{"compound": "CoSi2", "space_group": "No. 225", "system": "Ir-for-Co substitution (IrCo)", "method": "RPBE", "remark": "not checked against measurements", "ΔEf relative to the most stable Ir site (Co-rich limit set by E_f = 0 for a native defect) [eV]": 0.00, "ΔEf relative to the most stable Ir site (Si-rich limit set by E_f = 0 for a native defect) [eV]": 0.00, "relative formation energy of Ir (most stable site = 0) at chemical potentials midway between the two limits [eV]": 0.00}